Simulation summary

compound	space group	functional	result
MgGeSiO5	C2/c, monoclinic	r2SCAN	zz component of the Mg electric-field-gradient tensor in its principal axis system -3.50 ×10²¹ V/m²; asymmetry parameter η of the Mg EFG tensor 0.43; Mg quadrupolar coupling magnitude 16.8 MHz; highest pure quadrupole resonance frequency of magnesium 4.88 MHz; zz component of the Ge electric-field-gradient tensor in its principal axis system -10.4 ×10²¹ V/m²; asymmetry parameter η of the Ge EFG tensor 0.60
LiTeO2Br	P21/m	r²SCAN+rVV10	zz component of the Li electric-field-gradient tensor in its principal axis system 0.171 ×10²¹ V/m²; asymmetry parameter η of the Li EFG tensor 0.28; Li quadrupolar coupling magnitude 0.165 MHz; highest pure quadrupole resonance frequency of lithium 0.084 MHz; zz component of the Te electric-field-gradient tensor in its principal axis system -53.6 ×10²¹ V/m²; asymmetry parameter η of the Te EFG tensor 0.32
SnNi4Ca	F-43m, cubic	r2SCAN	zz component of the Ca electric-field-gradient tensor in its principal axis system 0.00 ×10²¹ V/m²; zz component of the Ni electric-field-gradient tensor in its principal axis system -3.34 ×10²¹ V/m²; asymmetry parameter η of the Ni EFG tensor 0.00; Ni quadrupolar coupling magnitude 13.1 MHz; highest pure quadrupole resonance frequency of nickel 6.54 MHz; zz component of the Sn electric-field-gradient tensor in its principal axis system 0.00 ×10²¹ V/m²
In3Ag2Ba2	C2/m, monoclinic	r2SCAN	zz component of the Ba electric-field-gradient tensor in its principal axis system 11.4 ×10²¹ V/m²; asymmetry parameter η of the Ba EFG tensor 0.91; Ba quadrupolar coupling magnitude 65.0 MHz; highest pure quadrupole resonance frequency of barium 36.7 MHz; zz component of the Ag electric-field-gradient tensor in its principal axis system 8.13 ×10²¹ V/m²; asymmetry parameter η of the Ag EFG tensor 0.10